| Formula | Space group | Case | Method | Mean NN distance [Å] | Vertical distance between the film's topmost and bottommost nuclei [Å] | Shortest interatomic distance [Å] |
|---|---|---|---|---|---|---|
| BaMgSi | #62 | (010)-oriented surface, 4.8 Å thick layer | PBEsol | 2.765 | 3.304 | 2.543 |
| Ga2Al3As3Sb2 | #44 | (010)-oriented surface, 8.3 Å thick layer | HSE06 | 2.503 | 7.066 | 2.428 |